Calculated properties

PBEsol predicts that a substitutional Ge impurity at the Si site in NiSi2 (Fm-3m) (sublattice concentration 1/16) has a substitution energy of 0.49 eV.
LDA predicts that HfSiO4(010) (Cmmm) (13.0 Å thick) has an E_vac − E_VBM of 7.54 eV.
PBE gives the (11-20) surface of LiAlS2 (R3m) (5.7 Å film) an E_vac − E_VBM of 6.11 eV.
LDA predicts that L10 PdPt(101) (9.0 Å thick) (remark: doubtful: it includes the strain energy of another functional's geometry) has an E_surf of 2.12 J m-2.
PBEsol gives a nanosheet of W2SeTe3 (C2/m) (2-layer) a CBM depth below vacuum of 3.83 eV.
LAK predicts that a substitutional Ge impurity at the Al site in ScAlO3 (R32) (sublattice concentration 1/8) has a net spin magnetization integrated over the cell of 1 μ_B and a maximum atom-resolved spin moment of 0.345 μ_B.
r2SCAN gives the (10-10) surface of CrF3 (R-3c) (4.3 Å film) (remark: doubtful: it includes the strain energy of another functional's geometry) an E_surf of 0.69 J m-2.
PBE gives rocksalt AgCl a maximum zone-centre vibrational frequency of the computational cell of 166.4 1/cm.
r2SCAN predicts that a substitutional Ti impurity at the Hf site in HfZr3N4 (Pm-3m) (sublattice concentration 1/4) has a unit-cell edge length a of 4.558 Å, an avg. dopant–NN distance (6 neighbors) of 2.290 Å and a volume change per atom of -0.718 %.
PBE0@PBE predicts that CdZrCSe(11-20) (P3m1) (8.0 Å thick) has an E_vac − E_VBM of 5.27 eV.
PBEsol gives a substitutional Sn impurity at the Sb site in La3Si3Sb (P-6m2) (sublattice concentration 1/4) (remark: doubtful: it includes the strain energy of another functional's geometry) a substitution energy of 0.14 eV.
PET-OMAD-S (machine-learned potential) gives a neutral Si-on-Sn antisite in SnSi3 (P-3m1) (32-atom cell, Sn-rich) an E_form of -0.54 eV.